Simulation summary

PET-OMat-S+D3(BJ) (machine-learned potential) run on Cd4HgS4Te in Imm2, (100) surface, 8.5 Å film finished: surface energy = 0.44 J/m²
HSE06 run on LaAgZn2 in Fm-3m, (110) surface, 9.7 Å film (remark: doubtful: it includes the strain energy of another functional's geometry) finished: surface energy = 0.88 J/m²
HSE06 run on RhBi2 in P21/c, (010) surface, 6.8 Å film (remark: doubtful: it includes the strain energy of another functional's geometry) finished: surface energy = 0.77 J/m²
PBEsol run on monoclinic As1 Nb1 P1 Ta1 in Cm, No. 8, (010) facet, 6.7 Å thick film finished: surface energy = 2.69 J/m²
r2SCAN run on Mn5Ge in Cmmm, (100) surface, 5.6 Å film (remark: doubtful: it includes the strain energy of another functional's geometry) finished: surface energy = 2.49 J/m²
r2SCAN run on tetragonal intermetallic BaAg2GaSn in P4/nmm, No. 129, (100) facet, 7.1 Å thick film finished: surface energy = 0.71 J/m²
r²SCAN+D3(BJ) run on monoclinic intermetallic Ca2Pd2Ga in C2/c, No. 15, (010) facet, 11.3 Å thick film finished: surface energy = 1.32 J/m²
MACE-MPA-0 (machine-learned potential) run on rhombohedral barium rhodium antimonide (BaRh2Sb) in R-3m, No. 166, (10-10) facet, 7.8 Å thick film finished: surface energy = 0.90 J/m²
BEEF-vdW run on hexagonal osmium boride (Os2B3) in P63/mmc, No. 194, (10-10) facet, 10.1 Å thick film finished: surface energy = 2.67 J/m²
rev-vdW-DF2 run on hexagonal intermetallic Mg2PdAl in P63/mmc, No. 194, (0001) facet, 8.6 Å thick film (remark: doubtful: it includes the strain energy of another functional's geometry) finished: surface energy = 0.93 J/m²
r2SCAN run on monoclinic intermetallic Mg2GaAl2 in P2/m, No. 10, (001) facet, 13.8 Å thick film finished: surface energy = 1.02 J/m²
PET-MAD-S 1.6 (machine-learned potential) run on trigonal Ga1 H1 P1 Rb1 in P3m1, No. 156, (11-20) facet, 3.9 Å thick film finished: surface energy = 0.43 J/m²
BEEF-vdW run on hexagonal intermetallic CoNi in P-6m2, No. 187, (11-20) facet, 3.7 Å thick film (remark: doubtful: it includes the strain energy of another functional's geometry) finished: surface energy = 2.43 J/m²
PBEsol run on hexagonal hafnium molybdenum silicide (HfMoSi) in P-62m, No. 189, (10-10) facet, 6.1 Å thick film finished: surface energy = 2.64 J/m²
TM run on tetragonal intermetallic Rh4Pt5Zn in P4/mmm, No. 123, (110) facet, 7.7 Å thick film (remark: doubtful: it includes the strain energy of another functional's geometry) finished: surface energy = 2.61 J/m²
optB88-vdW run on Heusler HfPd2Sn in Fm-3m, (110) surface, 11.5 Å film (remark: doubtful: it includes the strain energy of another functional's geometry) finished: surface energy = 1.34 J/m²